- Sc2Se3 (space group Fddd), -1.5% uniaxial strain along [001]: BEEF-vdW average volume per atom 24.6 Å3/atom
- In2Sc3N5 (space group R3m): GGA-PBEsol average volume per atom 14.7 Å3/atom